First-principles data

We ran rev-vdW-DF2 on the reaction TaBr5* → TaBr4* + Br* on Al-terminated Al3Ta(110) (remark: the program warned about an electronic state) and found that its Ta–Br distance in the transition state, breaking bond is 2.87 Å, its ν$_{imag}$ of the transition state (magnitude, slab frozen) is 32 cm-1, its net Bader charge on the adsorbate in the activated complex is -2.05 e and its ZPE correction to the forward barrier is -0.01 eV.
When an O dangling bond (backed by one Si) with added H near the interface of SiO2 on the polar faces of 4H-SiC (depth 3.3 Å from interface 1 into amorphous SiO$_2$, 4H-SiC Si face (0001)) is calculated with HISS (remark: one site in one model; shallow levels aren't counted; a lower structure may be missing), the stable charge state across the 4H-SiC band gap is 0.00 e.
When the reaction O-H* + Hf(MeCp)2Me(OMe) → O-Hf(MeCp)2(OMe)* + CH4 (Hf(MeCp)2Me(OMe) = methoxo(methyl)bis(methylcyclopentadienyl)hafnium) at a full inhibitor layer of acetylacetone (enol) (bound by Hacac + OH* → C5H7O2* + H2O; 3.3 per nm²), less one molecule per cell, on a-HfO$_2$ with an OH site density of 6.7 sites/nm² (10 Pa gas pressure, 1.19 nm² cell) is calculated with transition-state theory on HSE06-D3(BJ)//r²SCAN+rVV10 (remark: not checked against measurements; an unconfirmed saddle; one patch of a glass that a learned potential made; the separated products may be too high; with estimated vibrations), the log₁₀ of the net reaction rate per surface site (s⁻¹) at 150 °C, side reactions ignored is -18.1, the log₁₀ of the net reaction rate per surface site (s⁻¹) at 250 °C, side reactions ignored is -15.6 and the log₁₀ of the net reaction rate per surface site (s⁻¹) at 350 °C, side reactions ignored is -13.9.
We ran r²SCAN+rVV10 on SiH3(NMe2) adsorbed on amorphous InGaZnO4 with 6.9 OH per nm² (coverage 0.86 per nm², intact) (remark: partly dissociated, with a bond stretched by over 18%; one small patch, and a learned potential made the glass; the surface is metastable, as it has a lower form) and found that its adsorbate net charge from Bader analysis is 0.23 e and its E$_{vac}$(after adsorption) − E$_{vac}$(before adsorption) is -0.17 eV.
When the dissociation of AsS$_2$ into AsS and S in the gas phase is calculated with PBE0-D3(BJ)//ωB97X-D3(BJ) (remark: not checked against measurements), the dissociation energy at 0 K is 2.76 eV.
When a free-standing (112) film of 2 cation layers cut from anatase (I41/amd) TiO2 (bare) is calculated with r²SCAN+rVV10 (remark: not checked against measurements; the film left that phase as it relaxed, and what it became depends on the search), the separation of cation layers 1 and 2 (layer 1 outermost, mean of the two faces) is 1.884 Å.
We ran DD-r²SCAN on Sb at the N position (SbN) in aluminium nitride (ground-state configuration in each charge state) (remark: not checked against measurements) and found that its trace of the relaxation volume tensor for q = +2, E$_F$ at the VBM is 21.1 Å3, its relaxation volume (charge state +2, electron reservoir at the CBM) is 35.2 Å3, its strain derivative of the defect formation energy, dE_f/dε, for biaxial tension in the (001) plane, q = +2, E$_F$ at the VBM is -298 meV/%, its rate of change of the formation energy with uniaxial-stress tensile strain along [100], q = +2, Fermi energy at the valence band edge, lowest value over orientations is -131 meV/% and its maximum strain derivative of the defect formation energy over orientations, uniaxial tension along [100], charge state +2, Fermi level at the VBM is -57 meV/%.
When an Al atom (bonded to 2 C and Cl, and to 3 Ir of the surface) of intact adsorbed AlMe2Cl on bare Ir(111) surface (surface coverage 0.98 nm⁻²) is calculated with PBEsol ΔSCF on r²SCAN+rVV10 geometries (remark: its lab check passed, but had no case like this; partly dissociated, with a bond stretched by over 18%; its calibration, in a metal, may not carry over), the Al 2p3/2 binding energy (referenced to the Fermi level, calibrated to one measured line) is 72.87 eV.
When electron-impact ion-pair formation from gas-phase TiF$_4$(NH$_3$) giving TiF$_3$(NH$_3$)⁺ and F⁻ is calculated with PBE0-D3(BJ)//ωB97X-D3(BJ) (remark: not checked against measurements), the reaction threshold energy from thermochemistry at 0 K is 9.26 eV.
We ran DFT (r2SCAN) on wurtzite GaN with 33.3% In on the cation sublattice (film orientation (0001), -2% biaxial strain, single quasi-random Ga$_{32}$In$_{16}$N$_{48}$ supercell, mono-domain) (remark: the same calculation in r2SCAN+rVV10 missed its lab check) and found that its effective thin-film piezoelectric coefficient d$_{33}$,f (substrate-clamped, along the surface normal) is 1.82 pm/V.
We ran ωB97X-D3(BJ) on gaseous CdMe (name: methylcadmium) and found that its Hirshfeld atomic charge of Cd is 0.20 e, its Hirshfeld fragment charge of the CH3 ligand is -0.20 e, its Hirshfeld spin population ρ$_{spin}$(Cd) is 0.69 and its Hirshfeld spin population of the methyl group is 0.31.
When a C atom (bonded to 3 H and C) of intact adsorbed EtCOOH on bare Rh(111) surface (surface coverage 1.01 nm⁻²) is calculated with r²SCAN on r²SCAN+rVV10 geometries (remark: the hole is probably overscreened in this small cell; a charge-transfer final state, so the main line may lie higher), the final-state partial charge on C from Bader analysis, including the charge of the core hole is -1.12 e and the gain in QTAIM electron population of the adsorbate due to the core hole (exaggerates the charge transfer) is 0.41.